formula; symmetry; system; functional; average distance between the defect O atom and 2 neighboring O atoms [Å]
monoclinic HfO2; P21/c; Ti on Hf's site next to interstitial O, charge +2, C1 symmetry; HSE06 at r2SCAN's lattice; 1.428